First-principles data

At the r²SCAN level, BaCu₂P₄ (Cmce, no. 64) shows an average volume per atom of 18.9 A^3/atom.
At the r²SCAN level, Rb₃KBr₄ (Pm3̄m, no. 221) shows an E_form of -1.98 eV/atom.